{"formula": "CdVO3", "sg": "Cmcm", "xc": "PET-OMat-S (machine-learned potential)", "bulk modulus B [GPa]": 95}
{"formula": "Mg2Hg4Se3S3", "sg": "P1", "xc": "GGA-PBEsol", "bulk modulus B [GPa]": 54}
{"formula": "Sn5C3", "sg": "R3m", "xc": "GGA-PBEsol", "bulk modulus B [GPa]": 64}
{"formula": "RbGdIn2I6", "sg": "R3", "xc": "MACE-MPA-0 (machine-learned potential)", "bulk modulus B [GPa]": 8}
{"formula": "PtPd2Cd", "sg": "P4/mmm", "xc": "PET-OMAD-S (machine-learned potential)", "bulk modulus B [GPa]": 174}
{"formula": "LaScTa2O8", "sg": "C2", "xc": "GGA-PBEsol", "bulk modulus B [GPa]": 147}
{"formula": "Ga3AlN2P2", "sg": "P3m1", "xc": "PET-OMat-S (machine-learned potential)", "bulk modulus B [GPa]": 105}
{"formula": "YAlO3", "sg": "P6_3cm", "xc": "GGA-PBEsol", "bulk modulus B [GPa]": 177, "experiment": "YAlO3 (GdFeO3-type perovskite, Pnma): bulk modulus = 192 GPa (isothermal, from high-pressure compression)"}